DFT results

Within r2SCAN+rVV10, Ba4InP4 (space group P42/nmc) is found to have a calculated E_g of 0.00 eV.